First-principles data

According to PBE0@PBE, a free-standing 2D crystal of InGaSe2 [R3m, rhombohedral] (1L) (remark: doubtful) has an electron affinity of 3.63 eV.